Simulation summary

We ran DFT (PBE) on C2SiN4 in Imma, #74 (remark: doubtful: it includes the strain energy of another functional's geometry) and found that its formation enthalpy is 0.8 eV per atom.